Computed values

SnZrS$_{4}$ in P3m1 by rVV10 => CBM effective mass 0.61 m_e
Ti7C3N4 in R3m by PBEsol => mean atomic volume 10 A^3/atom
Mg2HfZrSi2 in P-3m1 by PBEsol => electronic density of states near the Fermi level (within about 0.2 eV) 0.659 states/eV per atom
CaTaSbO6 in F-43m by PBE => mean atomic volume 14 A^3/atom
SmO in Fm$\bar{3}$m by PBEsol => bulk modulus B 123 GPa
CoPd in R$\bar{3}$m, +2.25% uniaxial deformation along [0001] by PBE => calculated E$_{g}$ 0.0 eV; vs experiment: unstrained Pd0.5Co0.5 (alloy): band gap = 0 eV (metallic, no gap)
ZrVN2 in P4/mmm by r2SCAN => calculated E$_{g}$ 0.0 eV
Ga$_{2}$NP in P$\bar{3}$m1 by vdW-DF-cx => electronic density of states near the Fermi level (within about 0.2 eV) 0.324 states/eV per atom, average Fermi velocity 9.167 10⁵ m/s
rock-salt SrSe in Fm-3m by r2SCAN => CBM effective mass 0.39 m_e
Ni8GeSi7 in Pm, +3% uniaxial strain along [100] by GFN1-xTB (tight binding) (remark: doubtful: it relaxed to a cell whose proportions differ from the given one's by over 8%) => strain energy E$_{s}$ 1.921 meV per atom, uniaxial stress (tension positive) 1.963 GPa
YSc$_{2}$InN$_{4}$ in I$\bar{4}$m2, -0.8% uniaxial deformation along [110] by PET-OMat-S (machine-learned potential) => strain energy E$_{s}$ 0.710 meV per atom, uniaxial stress (tension positive) -2.255 GPa
AlB2-type NbB2 in P6/mmm by PBE => in-plane ρλ product 6.129 10⁻¹⁶ Ω m², ρ$_{0λ}$ along c 5.982 10⁻¹⁶ Ω m²
ordered InP$_{0.375}$As$_{0.625}$ in Pm, +2% biaxial strain in (001), no Poisson relaxation by PBEsol => strain energy E$_{s}$ 9.075 meV per atom, average in-plane stress (tensile positive) 2.563 GPa
Ir$_{2}$Co$_{5}$Ni in C2/m, uniaxial strain ∥ [100]: +1.6%, transverse dimensions constant by MACE-MPA-0 (machine-learned potential) => strain energy E$_{s}$ 3.855 meV per atom, uniaxial stress (tension positive) 6.229 GPa
Hg$_{3}$Zn$_{3}$OTe$_{5}$ in P3m1 by r2SCAN => ΔH$_{f}$ -0.3 eV per atom
In$_{3}$Ga$_{2}$AlP$_{6}$ in Cm, +1% uniaxial deformation along [100] by PET-MAD-S 1.6+D3(BJ) (machine-learned potential) => mean atomic volume 23 A^3/atom
4H-SiC by PBEsol => ΔH$_{f}$ -0.3 eV per atom; vs experiment: formation enthalpy = -0.345 eV/atom (4H)
InNaO in P4/mmm by r2SCAN => electronic density of states near the Fermi level (within about 0.2 eV) 0.195 states/eV per atom, average Fermi velocity 6.177 10⁵ m/s
ordered In$_{0.5}$Al$_{0.5}$N in P3m1, at 1.5 gigapascals by GW (G0W0@PBE) => calculated E$_{g}$ 1.8 eV; vs experiment: In0.5Al0.5N (alloy, wurtzite, P63mc): optical gap = 2.56 eV (film, sputtered on sapphire, degenerate n-type 10^20-10^21 cm-3, Burstein-Moss shifted)
PdNi in Pmmn, moments aligned ferromagnetically by revPBE => calculated E$_{g}$ 0.0 eV
Sb$_{2}$Se$_{2}$Te, two-dimensional crystal, in-plane strain: +4.5%, biaxial by SCAN => calculated smallest valence-to-conduction band gap at the same k-point 0.966 eV
BaCaTi$_{2}$O$_{6}$ in Pm by PBE => CBM effective mass 0.68 m_e
ZnSnO$_{3}$ in R32 by LDA => hole effective mass (harmonic mean over directions) 1.599 m_e, arithmetic mean of the Voigt and Reuss shear moduli 62.72 GPa, aggregate Young's modulus Y (VRH) 169.2 GPa, elastic stiffness coefficient c$_{11}$ 298.3 GPa, elastic stiffness coefficient c$_{12}$ 169.7 GPa
Na2CuSbO4 in No. 187 by PBE => ΔH$_{f}$ -1.0 eV per atom